Computed values

When substitutional Si on the Al site at the Σ5 (210)[001] symmetric tilt grain boundary in L1₂-ordered Al3Sc (areal solute density 1/1.12 nm⁻²) is calculated with RPBE (remark: not checked against measurements), the segregation energy from a substitutional site in bulk Al3Sc (negative if bound) (most stable site) is -0.47 eV.